DFT results

Q: What does WC give for a (100) film of BaZn2Sn2 (about 7 Å thick, with Rb for the outermost Ba)?
A: The average DOS within approximately ±0.2 eV of the Fermi level is 0.495 states/eV per atom.